DFT results

DFT-HSE06 gives Lu2AsTe (No. 164) a near-Fermi-level density of states (DOS, window half-width ≈ 0.4 eV) of 0.327 states/eV per atom.